Simulation summary

| compound | symmetry | system | theory | result | observed |
|---|---|---|---|---|---|
| monoclinic Pb3(AsO4)2 | #15 | non-spin-polarized | r2SCAN meta-GGA | heat of formation -1.5 eV per atom | Pb3(AsO4)2 (P21/c): formation enthalpy -1780.2 kJ/mol (298 K) |
| orthorhombic Ta2MoTc2 | #65 | - | r2SCAN meta-GGA | electrical resistivity at 300 K 6 micro-ohm cm | - |
| YAgTe2 | R3m | - | HSE06 hybrid DFT | theoretical minimum direct energy gap 2.47 eV; density 5.81 g/cc; decomposition energy ΔEd (compound minus competing phases) -4 meV atom⁻¹ | YAgTe2 (trigonal, CuScS2 type, P3m1): density 6.6 g/cm³ (X-ray) |
| orthorhombic Ir2Pt6BeSi3 | #65 | - | r2SCAN meta-GGA | mean atomic volume 15 Å3/atom | - |
| SrHf(BO3)2 | R-3 | - | HSE06 hybrid DFT | theoretical minimum direct energy gap 7.19 eV | - |
| rhombohedral ordered Hf0.5Ti1.5B2C | #160 | - | r2SCAN meta-GGA | bulk elastic modulus 252 GPa | - |
| Cs6Ta5ReOCl4F30 | P1 | - | r2SCAN+rVV10 | mean atomic volume 19 Å3/atom | - |
| (11-22) hexagonal LaSm2Th4N7 surface | #194 | - | r2SCAN meta-GGA | E_surf 1.7 J/m2 | - |
| rhombohedral K2Hg3NiO6 | #148 | - | r2SCAN+U | bulk elastic modulus 58 GPa | - |
| ScRh2In | I4/mmm | (116) surface | r2SCAN meta-GGA | WF 4.0 eV | - |
| ZnNi(BO3)2 | R-3 | (2-1-16) surface, no spin | r2SCAN meta-GGA | E_surf 1.4 J/m2 | - |
| rutile SnO2 | #136 | temperature: 300, mass of: Sn, mass: 72.6 | Boltzmann equation in r2SCAN, with Sn's mass set to 72.6 | off-diagonal share of the phonon thermal conductivity at 300 K from r2SCAN Boltzmann transport with one atomic species assigned a different mass 0.41 %; r2SCAN BTE 4ph share of heat-carrying phonon scattering at T = 300 K with mass substitution on one element 4.1 %; phonon mean free path at 50% cumulative lattice thermal conductivity at 300 K (BTE, r2SCAN, one element's mass changed) 71.7 nm; κph,a (300 K, r2SCAN BTE, modified mass for one atomic species) 42.38 W/m·K; κl,b (300 K, BTE, r2SCAN, mass substitution on one element) 42.38 W/m·K; κph ∥ c (300 K, phonon BTE, DFT-r2SCAN, modified mass for one element) 65.11 W/m·K | - |
| orthorhombic NaFeS2 | #33 | - | HSE06 hybrid DFT | theoretical minimum direct energy gap 2.55 eV | - |
| (0 0 1) tetragonal CaRh2As2 surface | #139 | - | r2SCAN meta-GGA | E_surf 0.7 J/m2 | - |
| rhombohedral PtS2 | #166 | - | HSE06, on the structure from r2SCAN+D4 | ion-clamped dielectric constant from the HSE06 hybrid functional 10.20 | - |
| (20-23) hexagonal ReB3 surface | #187 | - | r2SCAN meta-GGA | E_surf 3.2 J/m2 | - |
| V3(O2)F13 | P21/m | element: O | the Bethe-Salpeter equation for an X-ray absorption spectrum (on r2SCAN's bands) | BSE absorption cross-section at the first O K-edge peak 2.62 Mb | - |
| (0 0 1) monoclinic Sn3S4 surface | #12 | - | r2SCAN+rVV10 | valence band maximum below the vacuum level 5.4 eV | - |
| tetragonal Ge2SbO6 | #136 | - | r2SCAN, for the best-conducting or the mean polarisation | lowest plasmon energy for the electric field along the most conductive direction or averaged over directions 1.37 eV | - |
| rhombohedral PbHgO3 | #167 | - | r2SCAN meta-GGA | mean atomic volume 14 Å3/atom | - |
| orthorhombic ZrTe5 | #63 | - | HSE06 with spin-orbit coupling | HSE06 band gap including spin–orbit coupling 0.05 eV; topologically nontrivial band gap calculated with HSE06 0.05 eV | - |
| orthorhombic Cs2GeCl4 | #62 | - | r2SCAN+rVV10 | net magnetic moment μ 0.0 μB per atom | - |
| trigonal Ti2CBr2 | #164 | - | r2SCAN+D4 | theoretical VBM–CBM gap 0.0 eV | - |
| rhombohedral Sc3O2S2 | #166 | spin-orbit: if heavy | linear response in r2SCAN | EPC constant λ 1.03 | - |
| RbAgCdTe2 | Cccm | - | HSE06+D3 | mean atomic volume 30 Å3/atom | - |
| (1 1 -1) monoclinic CuNi5S4 surface | #5 | non-spin-polarized | DFT (PBEsol) | E_surf 0.8 J/m2 | - |
| rhombohedral Lu3BN | #166 | - | r2SCAN meta-GGA | mean atomic volume 17 Å3/atom | - |
| tetragonal ordered Ta0.5Nb2.5Sn | #132 | - | r2SCAN meta-GGA | heat of formation -0.2 eV per atom | - |
| Mn2GeTe4 | Pnma | - | r2SCAN meta-GGA | modulus of rigidity 19 GPa; elastic modulus (E) 49 GPa | - |
| rhombohedral Zr2CO | #166 | - | r2SCAN meta-GGA | density 6.90 g/cc; decomposition energy ΔEd (compound minus competing phases) 27 meV atom⁻¹; cohesive energy 7.42 eV per atom; DOS at EF 0.26 per eV per atom | - |
| Cs2BiSb | P212121 | - | r2SCAN+rVV10 | density 5.17 g/cc; decomposition energy ΔEd (compound minus competing phases) 1 meV atom⁻¹; cohesive energy 2.30 eV per atom | - |
| ZnBiAs | P41212 | - | r2SCAN meta-GGA | density 6.64 g/cc; decomposition energy ΔEd (compound minus competing phases) 95 meV atom⁻¹; cohesive energy 2.26 eV per atom | - |